First-principles data

Calculations on NaLaRuH6 (F-43m) with GGA-PBEsol yield a formation energy of -0.55 eV/atom.
Calculations on NbAl (Cmmm) with rSCAN (remark: doubtful: it includes the strain energy of another functional's geometry) yield a formation energy of -0.36 eV/atom.
With HSE06, we obtain for TiTaP (Pmmn) (remark: doubtful: it includes the strain energy of another functional's geometry) a formation energy of -0.88 eV/atom.
Calculations on Cr<sub>2</sub>HfN (P4/nmm) with GGA-PBEsol yield a formation energy of -0.83 eV/atom.
With r²SCAN, we obtain for ordered Sc<sub>0.5</sub>In<sub>0.5</sub>N (R3m) a formation energy of -0.99 eV/atom.
With LDA, we obtain for NiBaCl<sub>6</sub> (R-3m) a formation energy of -1.42 eV/atom.
Calculations on Zr<sub>2</sub>Lu<sub>2</sub>O<sub>7</sub> (C2/m) with GGA-PBEsol yield a formation energy of -3.45 eV/atom.
Calculations on Cd<sub>3</sub>ZnSeTe<sub>3</sub> (R3m) with r²SCAN yield a formation energy of -0.56 eV/atom.
With N12, we obtain for SnGeSiO<sub>6</sub> (P312) (remark: doubtful: it includes the strain energy of another functional's geometry) a formation energy of -2.05 eV/atom.
Calculations on Li<sub>4</sub>IClBr<sub>2</sub> (I-4) with r²SCAN yield a formation energy of -1.80 eV/atom.
Calculations on InHfTe<sub>2</sub> (R-3m) with HSE06 (remark: doubtful: it includes the strain energy of another functional's geometry) yield a formation energy of -0.62 eV/atom.
With AM05, we obtain for Ni<sub>7</sub>Li (Fm-3m) a formation energy of 0.00 eV/atom.
With r²SCAN, we obtain for Ga<sub>3</sub>InP<sub>3</sub>Sb (Pm) a formation energy of -0.33 eV/atom.
With HSE06, we obtain for Cu<sub>3</sub>AuNi<sub>2</sub> (P4/mmm) a formation energy of 0.10 eV/atom.
With HSE06, we obtain for W<sub>2</sub>NbC<sub>2</sub> (R-3m) a formation energy of -0.26 eV/atom.
Calculations on Co<sub>4</sub>RhZr (F-43m) with OFR2 (remark: doubtful: it includes the strain energy of another functional's geometry) yield a formation energy of -0.25 eV/atom.